First-principles data

NbRuCu2 [P4/mmm, No. 123] (on the lattice of NbRuIr2) was studied in r²SCAN, where its resistivity times mean free path, ρλ (in the basal plane) equals 9.072 10⁻¹⁶ Ω m² and its resistivity times mean free path, ρλ (along c) equals 20.38 10⁻¹⁶ Ω m².
Within r²SCAN, AgPd [I41/amd, No. 141] is found to have a resistivity times mean free path, ρλ (along c) of 17.85 10⁻¹⁶ Ω m².
Within r2SCAN+D3(BJ), β-GaSe [P63/mmc] (+1.5% uniaxial strain along [1-100]) is found to have a mean transverse strain of -0.336 %.
YScAs [P4/nmm, No. 129] was studied in optB88-vdW, where its density of states within about 0.2 eV of the Fermi level equals 0.786 states/eV per atom.
Within GGA-PBEsol, Sc2HfTe4 [Cmmm, No. 65] (-1% biaxial strain in the (001) plane) is found to have a lowest optical phonon at the zone centre (negative if imaginary) of 35.41 cm⁻¹.
Ba2LaNbO6 [C2/m, No. 12] (+1% uniaxial strain along [010]) was studied in vdW-DF-C09, where its computed band gap equals 3.02 eV.
Within LDA, baddeleyite-type NbNO [P21/c, No. 14] is found to have an energy of formation of -2.13 eV per atom.
Within GGA-PBEsol, BaCa2I4Br2 [C2] is found to have a longitudinal speed of sound in a polycrystal of 2.601 km/s, a transverse speed of sound in a polycrystal of 1.205 km/s and an elastic Debye temperature of 117.3 K.